DFT results

r²SCAN+rVV10 predicts that a Ti dopant on a Bi site in GeBi₂Te₄ (#166) (on 1 of 8 sublattice sites) has a total spin magnetic moment of the cell of 1 μB and a maximum site-projected spin moment of 1.002 μB. DFT (PBEsol) predicts that the (101) surface of V5Pt4Ni (P4/mmm) (5.3 Å film) has an electronic density of states near the Fermi level (within about 0.2 eV) of 1.135 states/eV per atom. r2SCAN meta-GGA predicts that a W dopant on a Sc site in YSc₂Pt₉ (#123) (on 1 of 4 sublattice sites) has a ΔE_sub of 3.09 eV. r2SCAN meta-GGA predicts that Nb3C2 (R-3c) has an electronic density of states near the Fermi level (within about 0.4 eV) of 0.421 states/eV per atom.